First-principles data

We ran PBE+D3(BJ) on InTaCl8 [P2] (remark: doubtful) and found that its directionally averaged hole effective mass (harmonic mean) is 2.569 mₑ.